At the r2SCAN meta-GGA level, In5Ga2Sn (space group P-1) shows a shear modulus of 11.2 GPa, a Young's modulus of elasticity of 31.0 GPa, a Poisson's ratio σ of 0.38, a calculated density of 6.93 g cm⁻³, an inverse volume compressibility of 43.6 GPa and a universal anisotropy of 2.4.
According to r2SCAN meta-GGA, Zr6IrAs2 (space group P-62m) has a shear modulus of 68.6 GPa, a Young's modulus of elasticity of 176 GPa, a Poisson's ratio σ of 0.28, a calculated density of 8.18 g cm⁻³, an inverse volume compressibility of 135 GPa and a universal anisotropy of 0.18.
According to r2SCAN meta-GGA, Ba1 N1 O2 Ta1 (space group No. 99) has a shear modulus of 86.5 GPa, a Young's modulus of elasticity of 212 GPa, a Poisson's ratio σ of 0.23, a calculated density of 8.48 g cm⁻³, an inverse volume compressibility of 103 GPa and a universal anisotropy of 2.0.
At the r2SCAN meta-GGA level, Bi1 Ir1 P1 (space group No. 14) shows a shear modulus of 88.7 GPa, a Young's modulus of elasticity of 220 GPa, a Poisson's ratio σ of 0.24, a calculated density of 12 g cm⁻³, an inverse volume compressibility of 141 GPa and a universal anisotropy of 0.40.